DFT results

Compound	System	Functional	Remark	Result
SiH3Cl/β-Si3N4(0001) adsorption system with site densities of 6.0 per nm² for NH2 and 6.0 per nm² for NH	molecularly adsorbed at 0.67 per nm²	r²SCAN+rVV10	-	slab deformation energy 0.07 eV; adsorbate preparation energy 0.06 eV; interaction energy between the deformed adsorbate and the deformed surface -0.60 eV; nonlocal dispersion contribution to the adsorption energy -0.25 eV; ΔZPE_ads 0.06 eV; highest harmonic wavenumber of the adsorbate 2363 1/cm
adsorbed SiH4 on a fluorinated monoclinic HfO2 (-111) surface carrying 18.3 F atoms per nm²	molecularly adsorbed at 0.76 per nm²	r²SCAN+rVV10	the surface is metastable, as it has a lower form	slab deformation energy 0.10 eV; adsorbate preparation energy 0.02 eV; interaction energy between the deformed adsorbate and the deformed surface -0.43 eV; nonlocal dispersion contribution to the adsorption energy -0.20 eV; ΔZPE_ads 0.06 eV; highest harmonic wavenumber of the adsorbate 2276 1/cm
ZrBr4 adsorbed on bare Cu(111)	coverage 1.14 per nm², intact	r²SCAN+rVV10	-	slab deformation energy 0.26 eV; adsorbate preparation energy 2.47 eV; interaction energy between the deformed adsorbate and the deformed surface -4.70 eV; nonlocal dispersion contribution to the adsorption energy -0.87 eV; ΔZPE_ads 0.00 eV; highest harmonic wavenumber of the adsorbate 283 1/cm
AlMe3 adsorbed on hydroxylated anatase TiO2(001), with 4.7 terminal OH per nm²	molecularly adsorbed at 0.78 per nm²	r²SCAN+rVV10	the real surface's reconstruction is left out; at best metastable, as a reacted form is lower in r2SCAN+rVV10	slab deformation energy 0.30 eV; adsorbate preparation energy 0.37 eV; interaction energy between the deformed adsorbate and the deformed surface -2.04 eV; nonlocal dispersion contribution to the adsorption energy -0.28 eV
SiH3(NMe2) adsorbed on bare Si(100), with buckled dimers (p(2×2))	molecularly adsorbed at 0.85 per nm²	r²SCAN+rVV10	at best metastable, as a reacted form is lower in r2SCAN+rVV10	slab deformation energy 0.41 eV; adsorbate preparation energy 0.58 eV; interaction energy between the deformed adsorbate and the deformed surface -2.79 eV; nonlocal dispersion contribution to the adsorption energy -0.39 eV
clean TiN(100) with adsorbed HfF4	molecularly adsorbed at 0.86 per nm²	r²SCAN+rVV10	-	slab deformation energy 0.63 eV; adsorbate preparation energy 2.86 eV; interaction energy between the deformed adsorbate and the deformed surface -6.56 eV; nonlocal dispersion contribution to the adsorption energy -0.48 eV; ΔZPE_ads 0.03 eV; highest harmonic wavenumber of the adsorbate 523 1/cm
CO2 adsorbed on Si0.5Ge0.5(100) with OH on the Si and H on the Ge of each dimer, on alternate sides of the row	molecularly adsorbed at 0.82 per nm²	r²SCAN+rVV10	one random arrangement of the alloy; at best metastable, as a reacted form is lower in r2SCAN+rVV10	slab deformation energy 0.02 eV; adsorbate preparation energy 0.00 eV; interaction energy between the deformed adsorbate and the deformed surface -0.37 eV; nonlocal dispersion contribution to the adsorption energy -0.13 eV; ΔZPE_ads 0.02 eV; highest harmonic wavenumber of the adsorbate 2407 1/cm
clean MgO(100) with adsorbed TiCl4	molecularly adsorbed at 0.71 per nm²	r²SCAN+rVV10	a bond of the surface opens	slab deformation energy 1.56 eV; adsorbate preparation energy 2.70 eV; interaction energy between the deformed adsorbate and the deformed surface -6.57 eV; nonlocal dispersion contribution to the adsorption energy -0.46 eV; ΔZPE_ads 0.04 eV; highest harmonic wavenumber of the adsorbate 749 1/cm
pyridine adsorbed on bare bixbyite Y2O3(111)	coverage 0.52 per nm², intact	r²SCAN+rVV10	-	slab deformation energy 0.11 eV; adsorbate preparation energy 0.02 eV; interaction energy between the deformed adsorbate and the deformed surface -1.55 eV; nonlocal dispersion contribution to the adsorption energy -0.39 eV
BuPO3H2 adsorbed on bare Co(0001)	molecularly adsorbed at 0.68 per nm²	r²SCAN+rVV10	-	slab deformation energy 0.09 eV; adsorbate preparation energy 0.33 eV; interaction energy between the deformed adsorbate and the deformed surface -2.17 eV; nonlocal dispersion contribution to the adsorption energy -0.63 eV
HF on the (111) face of fluorinated bixbyite In2O3 with 10.1 F/nm²	molecularly adsorbed at 0.56 per nm²	r²SCAN+rVV10	one of several forms of this termination	slab deformation energy 0.58 eV; adsorbate preparation energy 0.41 eV; interaction energy between the deformed adsorbate and the deformed surface -2.18 eV; nonlocal dispersion contribution to the adsorption energy -0.12 eV; ΔZPE_ads 0.06 eV; highest harmonic wavenumber of the adsorbate 1836 1/cm
H-capped diamond(111) (one H on every first-layer C) with adsorbed HCl	molecularly adsorbed at 1.14 per nm²	r²SCAN+rVV10	-	slab deformation energy 0.00 eV; adsorbate preparation energy 0.00 eV; interaction energy between the deformed adsorbate and the deformed surface -0.14 eV; nonlocal dispersion contribution to the adsorption energy -0.09 eV; ΔZPE_ads 0.01 eV; highest harmonic wavenumber of the adsorbate 2873 1/cm